Ca4P2HBr in R-3m; DFT-r2SCAN; elastic constant C13: 20.16 GPa; elastic constant C33: 34.65 GPa; elastic constant C44: 23.35 GPa; Poisson's ratio (Hill average): 0.240; longitudinal speed of sound in a polycrystal: 4.888 km/s; transverse speed of sound in a polycrystal: 2.858 km/s
In3Ga4AlSb8 in Pm; DFT-HSE06; computed smallest direct gap: 0.182 eV